1. dissociative electron attachment to gas-phase SiHI2 yielding H⁻ and SiI2: CCSD(T)//ωB97X-D3(BJ) (remark: not checked against measurements) thermochemical threshold energy at 0 K 1.38 eV
2. dissociative electron capture by TaCl4(NC4H8) in the gas phase giving TaCl4 + NC4H8⁻, ligand: pyrrolidino: PBE0-D3(BJ)//ωB97X-D3(BJ) (remark: not checked against measurements) thermochemical threshold energy at 0 K 2.83 eV
3. the gas-phase dissociative ionization e⁻ + AlBr3(PMe3) → AlBr2(PMe3)⁺ + Br + 2 e⁻: r²SCAN-D4//ωB97X-D3(BJ) (remark: not checked against measurements) thermochemical threshold energy at 0 K 10.16 eV
4. gas-phase dissociative ionization e⁻ + ZnCl(dmae) → ZnCl⁺ + dmae + 2 e⁻, dmae: 2-dimethylaminoethoxo: PBE0-D3(BJ)//ωB97X-D3(BJ) (remark: not checked against measurements) thermochemical threshold energy at 0 K 12.94 eV
5. gas-phase dissociative ionization e⁻ + CH2(SiMe3)2 → CH2SiMe3⁺ (rearranged) + SiMe3 + 2 e⁻, parent molecule: bis(trimethylsilyl)methane: PBE0-D3(BJ)//ωB97X-D3(BJ) (remark: not checked against measurements) thermochemical threshold energy at 0 K 10.18 eV
6. dissociative electron ionisation of an isolated WOF4(AsH3) molecule into WOF4⁺, neutral AsH3 and 2 outgoing electrons: ωB97M-V//ωB97X-D3(BJ) (remark: not checked against measurements) thermochemical threshold energy at 0 K 13.19 eV
7. gas-phase dissociative electron attachment e⁻ + Zn(allyl)2 → Zn(allyl)⁻ + allyl: PBE0-D3(BJ)//ωB97X-D3(BJ) (remark: not checked against measurements) thermochemical threshold energy at 0 K 1.06 eV
8. reaction Zr(SiH3)Cl3(g) + e⁻ → Zr(SiH3)Cl2⁺(g, rearranged) + Cl⁻(g) + e⁻: CCSD(T)//ωB97X-D3(BJ) (remark: not checked against measurements) thermochemical threshold energy at 0 K 8.68 eV
9. dissociative electron capture by SiCl2(OSiH3) in the gas phase giving SiCl2 + SiH3O⁻: ωB97M-V//ωB97X-D3(BJ) (remark: not checked against measurements) thermochemical threshold energy at 0 K 0.44 eV
10. H atom elimination from GaHI2 upon gas-phase electron capture to leave the GaI2⁻ anion: PBE0-D3(BJ)//ωB97X-D3(BJ) (remark: not checked against measurements) thermochemical threshold energy at 0 K -0.18 eV
11. the gas-phase dissociative electron attachment e⁻ + SnCl(OH)2 → Sn(OH)2 + Cl⁻: PBE0-D3(BJ)//ωB97X-D3(BJ) (remark: not checked against measurements) thermochemical threshold energy at 0 K -1.60 eV
12. e + MoHCl4 → Cl + MoHCl3+ + 2e (dissociative ionization, gas phase): CCSD(T)//ωB97X-D3(BJ) (remark: not checked against measurements) thermochemical threshold energy at 0 K 11.16 eV
13. gas-phase reaction e + NbO2Cl → NbO2 + Cl⁺ + 2e: B2GP-PLYP-D3(BJ)//ωB97X-D3(BJ) (remark: not checked against measurements) thermochemical threshold energy at 0 K 17.57 eV
14. the gas-phase dissociative ionization e⁻ + Ta(O)Me3 → TaMe3 + O⁺ + 2 e⁻: ωB97M-V//ωB97X-D3(BJ) (remark: not checked against measurements; a ground state's spin is unsure; spin-contaminated) thermochemical threshold energy at 0 K 22.33 eV
15. gas-phase dissociative electron attachment e⁻ + AlMe2(NMe2) → AlMe2⁻ + NMe2: PBE0-D3(BJ)//ωB97X-D3(BJ) (remark: not checked against measurements) thermochemical threshold energy at 0 K 3.08 eV
16. dissociative electron attachment to gas-phase ZrF4(PH3) yielding F⁻ and ZrF3(PH3): ωB97M-V//ωB97X-D3(BJ) (remark: not checked against measurements) thermochemical threshold energy at 0 K 3.38 eV
17. e + RuOCl4 → Cl + RuOCl3+ + 2e (dissociative ionization, gas phase): CCSD(T)//ωB97X-D3(BJ) (remark: not checked against measurements; some of this molecule's thresholds have a large triples correction) thermochemical threshold energy at 0 K 11.40 eV
18. TaCl(g) + e⁻ → Ta⁻(g) + Cl(g): PBE0-D3(BJ)//ωB97X-D3(BJ) (remark: not checked against measurements; includes a large, rough spin-orbit shift; a ground state's spin is unsure; an atom's spin-orbit lowering may be too small) thermochemical threshold energy at 0 K 4.19 eV
19. the gas-phase ion-pair formation e⁻ + TaO2 → TaO⁺ + O⁻ + e⁻: ωB97M-V//ωB97X-D3(BJ) (remark: not checked against measurements) thermochemical threshold energy at 0 K 13.11 eV
20. the gas-phase dissociative ionization e⁻ + POI → PO + I⁺ + 2 e⁻: r²SCAN-D4//ωB97X-D3(BJ) (remark: not checked against measurements) thermochemical threshold energy at 0 K 12.86 eV
21. e + AlBr2I → Br + AlBrI+ + 2e (dissociative ionization, gas phase): r²SCAN-D4//ωB97X-D3(BJ) (remark: not checked against measurements) thermochemical threshold energy at 0 K 11.57 eV
22. gas-phase dissociative electron attachment e⁻ + YCl2(NHMe) → YCl(NHMe)⁻ + Cl: PBE0-D3(BJ)//ωB97X-D3(BJ) (remark: not checked against measurements) thermochemical threshold energy at 0 K 4.34 eV
23. gas-phase reaction e + MoClI → MoI + Cl⁺ + 2e: r²SCAN-D4//ωB97X-D3(BJ) (remark: not checked against measurements) thermochemical threshold energy at 0 K 16.93 eV
24. the gas-phase dissociative electron attachment e⁻ + GaFCl → GaF + Cl⁻: B2GP-PLYP-D3(BJ)//ωB97X-D3(BJ) (remark: not checked against measurements) thermochemical threshold energy at 0 K -1.66 eV